Computed values

model W native-oxide surface (amorphous WO₃, 4.1 OH sites/nm²) with respect to amorphous HfO₂ (6.7 OH sites/nm²), initial uptake of MoO2Cl2 after the inhibitor acetylacetone (enol) (100 Pa; a layer with a one-molecule gap in each cell wherever it stays), 10 Pa precursor partial pressure | transition-state theory on ωB97M-V//r2SCAN+rVV10 (no better than guessing on published processes) (remark: r2SCAN+rVV10 missed its lab check on sticking probabilities; first steps on ideal surfaces, not a film's selectivity; one patch of a glass that a learned potential made; this approach missed its lab check on selectivity; uptake on HfO2 is rough; uptake on oxidised W is rough) | log₁₀(r(oxidised W)/r(HfO₂)), T = 400 °C: -3.3